Computed values

Q: What does the Wannier-Mott model (on r2SCAN's masses and permittivity) give for tetragonal AuCsI3 perovskite?
A: The radius of the exciton by the Wannier-Mott model is 54.1 Å and the binding energy of the exciton by the Wannier-Mott model is 0.013 eV.

Q: What does r2SCAN meta-GGA give for indium tantalum selenide (InTa2Se4) (Imm2, orthorhombic)?
A: The formation energy is -0.84 eV per atom.